Computed values

At the r2SCAN+SOC level, Hg3Zn2S2Te3 (space group Imm2) (remark: doubtful: it includes the strain energy of another functional's geometry) shows an enthalpy of formation of -0.40 eV/atom.